When N2NbTa (Amm2) (ordered Amm2 structure with 42% unlike-atom pairs) is calculated with DFT (PBEsol), the average DOS within approximately ±0.4 eV of the Fermi level is 0.094 states/eV per atom and the energy relative to the Amm2 ordering with 58% unlike pairs is 0.157 meV per atom.
When boron nitride (Fmm2) (+1.5% (010) biaxial strain) is calculated with rev-vdW-DF2, the E_strained − E_unstrained is 12.87 meV per atom and the average in-plane normal stress (+ tensile, − compressive) is 14.90 GPa.